O vacancy with 2 H atoms added near the interface between SiO₂ and the polar faces of GaN, 1.4 Å into the amorphous SiO2 from interface 2, the N face, (000-1), of GaN against SiO2 / DFT-HSE06 (remark: one site in one model; a metastable level; includes a wider rearrangement of the stack; this method missed its lab check) / defect transition level (+2/+1) above E_V of GaN 2.91 eV
Si on Ga's site with added H near the interface of Si3N4 on the polar faces of GaN, 0.8 Å into the GaN from interface 1, the Ga face, (0001), of GaN against Si3N4 / DFT-HSE06 (remark: one site in one model; one charge is only metastable; its depth differs with its charge; this method missed its lab check) / defect transition level (+2/+1) above E_V of GaN 3.93 eV